DFT results

compound  case  theory  remark  stable defect charge at EF − EV = 0, with EV that of Si [e]  q(EF = EC), Si [e]
a Si vacancy near the interface of HfO2/SiO2 on Si(110)  2.7 Å into the Si from interface 4, the lower (110) face of Si against SiO2, at a site bonded to 4 Si  TASK  one site in one model; shallow levels aren't counted; a nearby site is lower; a lower state of another sort isn't counted  0.00  -1
N on Si's site near the interface of nitrided SiO2 on Si(001)  2.6 Å into the Si from interface 1  HISS  one site in one model; shallow levels aren't counted; includes a wider rearrangement of the stack; its rebonding leaves an atom further out short of a bond  1  -1
interstitial H near the Si3N4/Si(111) interface  z = 0.6 Å into a-Si3N4 (z = 0 at interface 1), nearest bonded atoms 1 N at q = +1 and 1 Si at q = -1  TASK  one site in one model; shallow levels aren't counted  1  -1
interstitial H near the interface of ZrO2/SiO2 on Si(001)  2.1 Å into the amorphous SiO2 from interface 2, the first interface of SiO2 with ZrO2, bonded to 1 O at charge +1, bonded to 1 Zr at charge -1  TASK  one site in one model; shallow levels aren't counted  1  -1